Computed values

DFT-r2SCAN predicts that Bi4P3Se in Pm, No. 6 has a ΔHf of 0.0 eV atom⁻¹.
SCAN+rVV10 gives CsPF4 in C2, No. 5 (remark: doubtful: it includes the strain energy of another functional's geometry) a ΔHf of -2.7 eV atom⁻¹.
DFT-HSE06 gives Ni2Te3 in R-3, No. 148 (remark: doubtful: it includes the strain energy of another functional's geometry) a ΔHf of -0.3 eV atom⁻¹.
DFT-r2SCAN gives ScRh4Ga3 in Pmmm, No. 47 a ΔHf of -0.9 eV atom⁻¹.
DFT-PBEsol predicts that Si2CAs4 in Aea2, No. 41 has a ΔHf of 0.5 eV atom⁻¹.
HSE06+D3(BJ) predicts that TaHf2S2Se4 in Cm, No. 8 has a ΔHf of -1.4 eV atom⁻¹.
DFT-HSE06 gives Hf3Al5 in Pmmm, No. 47 (remark: doubtful: it includes the strain energy of another functional's geometry) a ΔHf of -0.4 eV atom⁻¹.
revTPSS predicts that Fe2MnPt in Fm-3m (remark: doubtful: it includes the strain energy of another functional's geometry) has a ΔHf of 0.0 eV atom⁻¹.
DFT-PBEsol gives CaPtPdGe2 in I-4m2, No. 119 a ΔHf of -0.8 eV atom⁻¹.
PET-MAD-S 1.6+D3(BJ) (machine-learned potential) predicts that CdSc2S4 in R-3m has a ΔHf of -1.8 eV atom⁻¹.
DFT-r2SCAN gives Au8Zn2Sn in C2/m, No. 12 a ΔHf of -0.1 eV atom⁻¹.
DFT (LDA) gives Hf2Rh6C in Fm-3m, No. 225 (remark: doubtful: it includes the strain energy of another functional's geometry) a ΔHf of -0.7 eV atom⁻¹.
DFT-PBEsol predicts that Pd5Ga in Pmmn has a ΔHf of -0.3 eV atom⁻¹.
SevenNet-0+D3(BJ) (machine-learned potential) predicts that Ba5BiPO2 in Cm, No. 8 has a ΔHf of -1.7 eV atom⁻¹.
TM gives MnFe2Ni8 in C2/m, No. 12 (remark: doubtful: it includes the strain energy of another functional's geometry) a ΔHf of -0.1 eV atom⁻¹.
TM gives Cr3NbHf2N6 in P3m1, No. 156 (remark: doubtful: it includes the strain energy of another functional's geometry) a ΔHf of -1.1 eV atom⁻¹.